Calculated properties

bare β-Ga2O3(010), etch step PF3(g) → F (on 2 Ga) + PF2 (on 1 Ga and 1 O), with the surface's Ga-O parted (PF3 breaking its P-F bond), 1.37 nm² cell | r2SCAN+rVV10 (remark: not checked against measurements; the path starts from an adduct; the saddle covers only a later part of the step; the surface is metastable, as it has a lower form) | activation barrier (from the adsorbed state): 0.16 eV | transition-state energy (relative to the separated reactants): -1.14 eV
α-cristobalite SiO2(101) surface with 4.9 single silanol groups/nm², reaction O-GaCl2* + H2O → O-GaCl(OH)* + HCl (co-reactant's ligand exchange; following O-H* + GaCl3 → O-GaCl2* + HCl; the grafted Ga is bonded to one O and one OH of the surface), simulation box cross-sectional area: 1.63 nm2 | HSE06-D3(BJ)//r2SCAN+rVV10 (remark: r2SCAN+rVV10 missed its lab check on barriers; a higher saddle may lie on the way) | activation barrier (from the adsorbed state): 1.42 eV | transition-state energy (relative to the separated reactants): 0.50 eV | reverse barrier (from the adsorbed products): 0.20 eV | overall barrier (largest rise from any state to a later one, desorption included): 1.43 eV
4H-SiC(000-1) with a monolayer of H (one on each outermost C atom), etch step (*Si)3CH + CH3(g) → (*Si)3C• + CH4(g) (CH3• taking H), simulation box with 0.98 nm² in-plane area | r2SCAN+rVV10 (remark: this method missed its lab check on barriers; on the hexagonally stacked one of this polytype's two terraces; semilocal DFT tends to lower or remove radicals' barriers) | activation barrier (from the adsorbed state): 0.29 eV | transition-state energy (relative to the separated reactants): 0.18 eV | reverse barrier (from the adsorbed products): 0.60 eV | overall barrier (largest rise from any state to a later one, desorption included): 0.29 eV
clean AlN(10-10), reaction AlCl3(g) → AlCl2* + Cl* (dissociative adsorption; AlCl2 goes to the N atom and Cl to the Al atom) at two top atoms that face each other across a trough (bare Al and bare N), 1.23 nm² cell | r2SCAN+rVV10 (remark: this method missed its lab check on barriers) | activation barrier (from the adsorbed state): 0.20 eV | transition-state energy (relative to the separated reactants): -4.11 eV | reverse barrier: 0.02 eV
clean Ir(111), reaction Et* → CH2=CH2* + H* (ligand's decomposition on a metal; following C2H6 → Et* + H), slab model with a 1.02 nm² lateral cell | RPBE//r2SCAN+rVV10 | activation barrier: 0.65 eV | reverse barrier (from an intermediate): 0.53 eV
hydroxylated monoclinic HfO2(-111), with 2.3 terminal OH, 2.3 bridging OH and 2.3 H2O per nm², reaction O-H* + TiCl4 → O-TiCl3* + HCl (first ligand exchange), simulation box cross-sectional area: 1.31 nm2 | rev-vdW-DF2//r2SCAN+rVV10 (remark: r2SCAN+rVV10 missed its lab check on barriers; a lower path may exist; other bonds change too) | activation barrier (from the adsorbed state): 0.81 eV | transition-state energy (relative to the separated reactants): -0.92 eV | reverse barrier (from an intermediate): 0.88 eV | overall barrier (largest rise from any state to a later one, desorption included): 0.81 eV
clean germanium (001) surface with a 2×1 reconstruction, reaction Si2Cl6(g) → Si2Cl5* + Cl* (dissociative adsorption; the two halves go to facing atoms of two dimer rows) at whichever two nearby dimer atoms give the lowest path (bare Ge and bare Ge), slab model with a 2.56 nm² lateral cell | HSE06-D3(BJ)//r2SCAN+rVV10 (remark: r2SCAN+rVV10 missed its lab check on barriers) | activation barrier (from the start of the path): 0.15 eV | transition-state energy (relative to the separated reactants): -0.76 eV | reverse barrier: 1.02 eV | overall barrier (largest rise from any state to a later one): 0.15 eV
bare monoclinic WO3(001), etch step SOCl2(g) → 2 Cl (each on 1 W) + SO (on 1 O) (SOCl2 breaking its S-Cl bond), 1.08 nm² cell | r2SCAN+rVV10 (remark: not checked against measurements) | activation barrier (from the adsorbed state): 0.58 eV | transition-state energy (relative to the separated reactants): -0.09 eV | reverse barrier: 0.61 eV | overall barrier (largest rise from any state to a later one): 0.58 eV
OH-functionalized Si(100)-(2×1) with one OH/H pair on each dimer, identically oriented throughout the row, reaction O-H* + O-SiH3* → (O)2SiH2* + H2 (later ligand exchange; following O-H* + SiH3(NiPr2) → O-SiH3* + HNiPr2; the grafted Si is bonded to one O of the surface), simulation box cross-sectional area: 1.18 nm2 | r2SCAN+rVV10 (remark: this method missed its lab check on barriers; may be largely strain) | activation barrier: 1.60 eV | reverse barrier (from the adsorbed products): 2.24 eV
Si0.5Ge0.5(100), with OH on each dimer's Si and H on its Ge, on alternate sides of the row, etch step (*GeH)(*Si)2Si(OH) + HF(g) + HF(g) → (*Si)2SiF(OH) + *GeH2 + HF(g) (HF breaking the Si-Ge dimer bond, with a second HF as the proton's relay), at the Si that starts bonded to O at 1.66, Si at 2.35, Si at 2.36 and Ge at 2.47 Å, whose 2.47 Å bond breaks, 1.22 nm² cell | RPBE//r2SCAN+rVV10 (remark: r2SCAN+rVV10 missed its lab check on barriers; a higher saddle may lie on the way; one random arrangement of the alloy) | activation barrier (from the adsorbed state): 1.42 eV | transition-state energy (relative to the separated reactants): 0.75 eV | reverse barrier (from the adsorbed products): 1.76 eV
β-Si3N4(0001) with 6.0 NH2 and 6.0 NH per nm², reaction Si-N-H* + AlMe3 → Si-N-AlMe2* + CH4 (next cycle's ligand exchange; following N-H* + SiCl4 → N-SiCl3* + HCl and then N-SiCl3* + NH3 → N-SiCl2(NH2)* + HCl and then N-SiCl2(NH2)* + NH3 → N-SiCl(NH2)2* + HCl and then N-SiCl(NH2)2* + NH3 → N-Si(NH2)3* + HCl; the grafted Si is bonded to one NH of the surface), 1.50 nm² cell | RPBE//r2SCAN+rVV10 (remark: r2SCAN+rVV10 missed its lab check on barriers) | activation barrier (from the adsorbed state): 1.12 eV | transition-state energy (relative to the separated reactants): 0.56 eV | reverse barrier (from the adsorbed products): 1.55 eV
amorphous-phase HfF4, ligand transfer F* + Zn(CH3)2 → CH3* + ZnF(CH3), which hands CH3 to a top Hf atom (originally bonded to 6 F), periodic surface cell, 1.39 nm² in area | r2SCAN+rVV10 (remark: this method missed its lab check on barriers; one site of one small amorphous model) | activation barrier (from the start of the path): 0.10 eV | transition-state energy (relative to the separated reactants): -0.52 eV | reverse barrier (from the adsorbed state): 0.19 eV | overall barrier (largest rise from any state to a later one, desorption included): 1.92 eV
bare α-Al2O3(0001), etch step Cl2(g) → Cl (on 1 Al) + Cl (on 1 O), with the surface's O-Al formed (Cl2 breaking its Cl-Cl bond), 1.37 nm² cell | RPBE//r2SCAN+rVV10 (remark: not checked against measurements) | activation barrier (from the adsorbed state): 0.61 eV | transition-state energy (relative to the separated reactants): 0.37 eV | reverse barrier: 0.56 eV
a-Si2N2O with coverages of 1.7 nm⁻² for NH2, 3.4 nm⁻² for OH and 3.4 nm⁻² for NH, etch step (*NH)2(*O)Si(OH) + HCl(g) → (*NH)2(*O)SiCl + H2O(g) (HCl replacing OH), Si center, neighbors before reaction O (1.62 Å), O (1.66 Å), N (1.70 Å) and N (1.73 Å), scission of the 1.62 Å bond, 1.18 nm² cell | RPBE//r2SCAN+rVV10 (remark: r2SCAN+rVV10 missed its lab check on barriers; a proton is already shared or passed in the adsorbed state; its edge-sharing tetrahedra may be unusually reactive; one patch of a glass that a learned potential made; one site of one small amorphous model; the surface is metastable, as it has a lower form) | activation barrier (from the adsorbed state): 1.68 eV
clean GaSb(110), reaction H2S(g) → SH* + H* (dissociative adsorption; SH goes to the Ga atom and H to the Sb atom) at two bonded surface atoms (bare Ga and bare Sb), 1.58 nm² cell | HSE06-D3(BJ)//r2SCAN+rVV10 (remark: r2SCAN+rVV10 missed its lab check on barriers) | activation barrier (from the adsorbed state): 1.13 eV | transition-state energy (relative to the separated reactants): 0.24 eV | reverse barrier: 1.12 eV
hydroxylated wurtzite ZnO(10-10), with 3.0 terminal OH, 3.0 bridging OH and 3.0 H2O per nm², etch step *Zn + *OH + HBr(g) → *Zn-Br + H2O(g) (HBr turning OH into H2O), simulation box with 1.34 nm² in-plane area | r2SCAN+rVV10 (remark: not checked against measurements; no saddle was found) | activation barrier (from the start of the path): 0.00 eV | overall barrier (largest rise from any state to a later one, desorption included): 0.56 eV
surface-fluorinated monoclinic ZrO2(-111) (F coverage: 18.0 atoms/nm²), ligand transfer F* + AlCl(CH3)2 → Cl* + AlF(CH3)2, which hands Cl to a top Zr atom (originally bonded to 5 F and 3 O; already with 1 Cl in place of as many F), periodic surface cell, 1.33 nm² in area | r2SCAN+rVV10 (remark: this method missed its lab check on barriers; a lower path may exist; the starting surface has a lower form; the surface is metastable, as it has a lower form) | activation barrier (from the adsorbed state): 0.76 eV | transition-state energy (relative to the separated reactants): -0.69 eV | reverse barrier (from the adsorbed products): 0.27 eV
amorphous phase of Al3O3N, reaction Al-O + NH3 → Al-NH2 + H-O of one molecule with one Al-O bond, a single 1.98 Å bond taken as typical, Al under attack has 3 Al–O and 2 Al–N bonds, leaving O bridges 3 Al with angles of 88° and 123° to the attacked bond | rev-vdW-DF2 on r2SCAN+rVV10 geometries (remark: barely checked against measurements; a learned potential made the glass; other bonds change too; probably about 0.2 eV too low, to judge by coupled cluster on molecules; the search is unsure in glasses with a metal; next to no barrier is left with zero-point energy) | activation barrier (from the molecule's lowest state beside the bond): 0.04 eV
clean Ta(110), reaction AlMe2* → AlMe* + Me* (further dissociation; following AlMe3 → AlMe2* + Me*; the grafted Al is bonded to four Ta of the surface), slab model with a 1.23 nm² lateral cell | RPBE//r2SCAN+rVV10 (remark: not checked against measurements) | activation barrier (largest rise from a minimum to a saddle): 0.22 eV | reverse barrier: 0.34 eV
(110)-oriented MgF2 surface, ligand transfer F* + Al(C2H5)3 → C2H5* + AlF(C2H5)2, which hands C2H5 to a top Mg atom (originally bonded to 5 F), periodic surface cell, 1.58 nm² in area | rev-vdW-DF2//r2SCAN+rVV10 (remark: r2SCAN+rVV10 missed its lab check on barriers; a higher saddle may lie on the way; a lower path may exist) | activation barrier (from the adsorbed state): 1.24 eV | transition-state energy (relative to the separated reactants): -0.22 eV | reverse barrier (from the adsorbed products): 0.51 eV | overall barrier (largest rise from any state to a later one, desorption included): 3.10 eV
amorphous phase of Y2O3, reaction Y-O + NH3 → Y-NH2 + H-O of one molecule with one Y-O bond, attack at the Y of one YO6 unit, on a typical 2.21 Å bond whose leaving O is shared by 4 Y at 94°, 106° and 132° to it | r2SCAN+rVV10 (remark: barely checked against measurements; a learned potential made the glass; other bonds change too; probably about 0.2 eV too low, to judge by coupled cluster on molecules; the search is unsure in glasses with a metal; the highest of 2 saddles; includes the molecule's move from another atom, where it may react more easily; the attacked bond doesn't fully break) | activation barrier (from the molecule's lowest state beside the bond): 1.07 eV
otherwise clean InAs(001)-β2(2×4) surface, reaction H2(g) + Cl* → H* + HCl(g) (exchange with a surface group; the molecule's H atom bonds to the surface group's Cl atom, and the rest of the molecule stays on the surface) at a surface In atom at the trench's edge, H bonded to a neighbouring As, A = 2.96 nm² per cell | RPBE//r2SCAN+rVV10 (remark: not checked against measurements) | activation barrier (from the adsorbed state): 1.37 eV | transition-state energy (relative to the separated reactants): 1.39 eV | reverse barrier (from the adsorbed products): 0.13 eV | overall barrier (largest rise from any state to a later one, desorption included): 1.39 eV
amorphous phase of InGaZnO4, reaction In-O + NH3 → In-NH2 + H-O of one molecule with one In-O bond, typical In–O bond of 2.13 Å, with 5 O around the attacked In and 1 Ga, 2 Zn and 1 In on the leaving O, at angles of 110°, 114° and 116° to the bond | r2SCAN on r2SCAN+rVV10 geometries (remark: barely checked against measurements; a learned potential made the glass; other bonds change too; probably about 0.2 eV too low, to judge by coupled cluster on molecules; the search is unsure in glasses with a metal; includes the molecule's move from another atom, where it may react more easily) | activation barrier (from the molecule's lowest state beside the bond): 2.04 eV
hydroxylated hexagonal La2O3(0001) surface with 10.0 OH/nm², reaction O-La(C5H5)2* + H2O → O-La(C5H5)(OH)* + CpH (co-reactant's ligand exchange; following O-H* + LaCp3 → O-La(C5H5)2* + CpH; the grafted La is bonded to one O and two OH of the surface), slab model with a 1.20 nm² lateral cell | r2SCAN+rVV10 (remark: this method missed its lab check on barriers; the barrier may be largely the molecule's release from another site; the reference surface relaxed to a lower form; the surface rearranged as it relaxed) | activation barrier (from the adsorbed state): 0.95 eV | transition-state energy (relative to the separated reactants): -0.08 eV | reverse barrier (from the adsorbed products): 0.34 eV | overall barrier (largest rise from any state to a later one, desorption included): 1.23 eV